DFT results

According to PET-MAD-S 1.6 (machine-learned potential), Cd₅STe₃Se in Cm has a cell volume per atom of 25.6 Å³/atom.

At the r2SCAN+D3(BJ) level, a two-dimensional structure of Ga₈Te₃Se₅ in Cm (2L) (remark: doubtful) shows a valence band maximum below the vacuum level of 5.71 eV.

At the DFT-PBEsol level, Ga₂Zn₂LaCa₂ (112̄0) in R3̄m (film 4.4 angstroms in thickness) shows a WF of 3.22 eV.

According to DFT-r2SCAN, Cl on the Te site (Cl_Te) in CuSbTe in P2₁3 (1 in every 8 substituted) has a substitution energy E_sub of -0.43 eV.

At the DFT-PBEsol level, a (001) thin film of RhTa (t_film ≈ 11 Å, surface ∥ parent {0001}_hex, Ir replacing the outermost Rh) shows a mean nearest-neighbor separation of 2.656 Å, a height difference Δz between the highest and lowest atoms of 9.210 Å and a separation between a replacement atom and the closest atom in the rest of the thin film of 2.628 Å.

At the DFT-r2SCAN level, Ag9Ga2Sn16 in Cm (close pair) shows a shortest Ga–Ga distance of 2.963 Å.

According to DFT-PBEsol, a neutral Ag antisite on the Al site (Ag_Al) in Al₄AgNiCo₂ in Cmmm (supercell size: 32 atoms) has a DOS within ~0.4 eV of EF of 0.471 states/eV per atom.

At the PBEsol+DMFT level, the (010) surface of RuCrP2 in Pmc21 (12.2 Å film) shows a largest local d moment surviving at long times in the paramagnet of 0.984 μ_B, a max. d-shell μ_inst of 2.124 μ_B and a quasiparticle mass enhancement of 1.669.